DFT results

r2SCAN+U run on CaNi(SO4)2 in C2/m, (10-1) surface finished: γ_surf = 0.56 J/m2
hybrid DFT (HSE06) run on Ag2CdGeTe2Se2 in C2 finished: calculated minimum direct band gap = 0.80 eV, calculated band gap including spin-orbit coupling = 0.63 eV
HSE06+D3 run on HgGa2SnAs4 in I-42m, no. 121 finished: volume per atom = 24.5 A^3/atom
DFT (r2SCAN) run on NiPt2 in I4/mmm, no. 139 finished: formation energy of the most stable exchange antisite pair = 0.46 eV
r2SCAN+rVV10, harmonic run on InBF4 in Pnma, no. 62 finished: lowest Γ-point optical phonon frequency (r2SCAN, negative if imaginary) = 30 cm-1, r2SCAN maximum zone-center phonon frequency without the nonanalytic correction = 1133 cm-1, minimum r2SCAN phonon frequency at cell-doubling zone-boundary points (negative if imaginary) = 20 cm-1, phonon ω_min (r2SCAN, negative if imaginary, else 0) = 0 cm-1, maximum phonon energy ħω_max (r²SCAN) = 1142 cm-1, phonon DOS centroid (r2SCAN) = 374 cm-1
HSE06, as a correction to r2SCAN run on Y2GeO5 in C2/c, no. 15, (100) face (remark: about 0.7 eV more on a face of like energy) finished: depth of the HSE06 conduction band minimum below the vacuum level = 1.31 eV, ionization energy I from DFT-HSE06 = 7.10 eV
DD-r2SCANH with spin-orbit coupling run on BeGeP2 in I-42d finished: DD-r²SCANH Eg(min. direct) − Eg(fundamental) = 0.38 eV
DFT (r2SCAN) run on Ti3Re2Tl in P4/mmm, no. 123 finished: net magnetization = 0.00 μB/atom
DFT (r2SCAN) run on Ti4GaN2 in P63/mmc, no. 194, (20-21) face finished: vacuum work function = 3.74 eV
DFT (r2SCAN) run on Sc7Ge2Te2 in Imm2 finished: volume per atom = 22.4 A^3/atom
DFT (r2SCAN) run on Na16Pt7TiH16F64 in C2/m, no. 12 finished: net magnetization = 0.00 μB/atom
DFT (r2SCAN) run on Ag2Al13 in P-1, no. 2 finished: volume per atom = 16.2 A^3/atom
DFT (r2SCAN) run on Y8Si11 in Imm2, interstitial O finished: O–host binding energy for a single guest atom = 4.24 eV, ΔV on adding one O atom = 7.1 Å3, net cell magnetic moment change ΔM for one added O atom = 0.00 μB
DFT (r2SCAN) run on Ca3Ga2O6 in P21/c finished: net magnetization = 0.00 μB/atom
PBE0 run on TlBa7(O2)8 in Fmm2 finished: heat of formation = -1.68 eV atom⁻¹
DFT (r2SCAN) run on SrPd in Cmcm, no. 63 finished: net magnetization = 0.00 μB/atom
hybrid DFT (HSE06) run on Ag16BiGa8Al7Te32 in I-4, no. 82 finished: calculated bandgap = 1.41 eV
DFT (r2SCAN) run on Sc3RhO in Cmcm, no. 63, point defect F_{i} finished: F–host binding energy for a single guest atom = 4.56 eV, ΔV on adding one F atom = 8.0 Å3, net cell magnetic moment change ΔM for one added F atom = 0.00 μB
DFT (r2SCAN) run on Fe7Co4Ga in P-1, no. 2, (001) face finished: hydrogen adsorption energy calculated with the r²SCAN functional = -0.71 eV, sulfur adsorption energy calculated with the r²SCAN functional = -2.42 eV, difference in adsorption energies (H minus S) at the r²SCAN level = 1.71 eV
r2SCAN+rVV10 run on Zn2Sn2AsP3 in C2, no. 5 finished: crystal density = 4.84 g/cm^3, energy relative to competing phases = 2 meV atom⁻¹, E_coh per atom = 3.25 eV atom⁻¹
DFT (r2SCAN) run on Ba3Ru2O7 in I4/mmm, no. 139, element: H finished: avg. E_bind per interstitial H atom = -0.17 eV, relative volume change on filling with hydrogen = 28.7 %, incorporated H content x (atoms/f.u.) = 4
DFT (r2SCAN) run on Ta3WC2 in P-3m1 finished: compression modulus = 286 GPa
DFT-PBEsol run on CaTi2SnO6 in Pmn21 finished: net magnetization = 0.00 μB/atom
DFT (r2SCAN) run on La3SnN in Pm-3m, no. 221 finished: net magnetization = 0.00 μB/atom
r2SCAN+rVV10 run on LiZr2(AsO4)3 in R-3c finished: crystal density = 3.76 g/cm^3, energy relative to competing phases = 19 meV atom⁻¹, E_coh per atom = 5.44 eV atom⁻¹
r2SCANh run on CdSc2S4 thiospinel, neutral point defect v_{S} finished: change in total cell magnetization due to one vacancy = 0.00 μB
HSE06 with spin-orbit coupling where it matters, at 300 K run on calcite-type GaBO3 in R-3c finished: electron density-of-states effective mass (HSE06) = 0.67 mₑ
DFT (r2SCAN) run on CuIn3 in P21/m, no. 11 finished: compression modulus = 54 GPa
DFT (r2SCAN) run on Nd2MnRhO6 in P21/c finished: crystal density = 7.51 g/cm^3, energy relative to competing phases = 17 meV atom⁻¹
DFT (r2SCAN) run on ScAlB3 in Cmcm, no. 63 finished: G-modulus = 186 GPa, modulus of elasticity = 421 GPa
DFT-PBEsol run on InHf6N3 in P21/m, no. 11, (30-1) face finished: γ_surf = 1.59 J/m2
DFT (r2SCAN) run on K2MoS4 in Pnma, no. 62 finished: heat of formation = -1.12 eV atom⁻¹